{"formula": "OP3S4Sc8", "sg": "R-3m, no. 166", "xc": "DFT-r2SCAN", "elastic constant C11 [GPa]": 201, "elastic constant C12 [GPa]": 55.6, "elastic constant C13 [GPa]": 65.9, "elastic constant C33 [GPa]": 183, "elastic constant C44 [GPa]": 84.9, "elastic constant C14 [GPa]": -18.4}
{"formula": "C16H15NO3", "sg": "P-1, no. 2", "xc": "r²SCAN+rVV10", "mean atomic volume [Å^3/atom]": 8}
{"formula": "Ag4Ga3Zn", "sg": "Immm, no. 71", "xc": "DFT-r2SCAN", "abs. cross section per particle volume (small sphere in water, 400–700 nm) [μm²/μm³]": 8.5, "abs. cross section per particle volume (small sphere in water, 700–1350 nm) [μm²/μm³]": 2.1}
{"formula": "LiTl3U3S8", "sg": "R-3m", "xc": "r²SCAN+rVV10", "nearest-neighbour U–S distance [Å]": 2.68, "nearest-neighbour Li–S distance [Å]": 2.77, "nearest-neighbour Tl–S distance [Å]": 3.17}
{"formula": "CuF6Pu", "sg": "P-1, no. 2", "xc": "DFT-HSE06", "calculated band gap [eV]": 3.4}
{"formula": "PtSi2Zr6", "sg": "P-62m, no. 189", "xc": "DFT-r2SCAN", "imaginary part of the interband dielectric function at 0.5 eV": 83, "imaginary part of the interband dielectric function at 0.75 eV": 42, "imaginary part of the interband dielectric function at 1 eV": 30, "imaginary part of the interband dielectric function at 1.25 eV": 30, "imaginary part of the interband dielectric function at 1.5 eV": 28, "imaginary part of the interband dielectric function at 2 eV": 21}
{"formula": "C40 Ge2V", "sg": "P6_422, no. 181", "xc": "DFT-r2SCAN", "G [GPa]": 114, "Young's modulus of elasticity [GPa]": 271, "Poisson's ratio (μ)": 0.19, "ρ [g/cm^3]": 7.52, "bulk modulus (K) [GPa]": 144, "universal anisotropy factor A_U": 0.03}
{"formula": "Ga2Ni13", "sg": "P-1, no. 2", "xc": "DFT-r2SCAN", "product of resistivity and electron mean free path along the least favourable axis [×10⁻¹⁶ Ω m²]": 11.0, "transport spin polarization P_t [%]": 75}